{"formula": "Br-adsorbed Si(100) (θ = 8.5 Br/nm², clean starting surface: p(2×2), buckled dimers)", "case": "reaction HBr(g) → Br(surface) + 1/2 H2(g), 1.18 nm^2 surface supercell", "xc": "rev-vdW-DF2//r²SCAN+rVV10", "remark": "r2SCAN+rVV10 missed its lab check on metals; a rebuilt layer, which a real surface needn't reach", "mean reaction energy (from zero up to this coverage) [eV]": -1.39}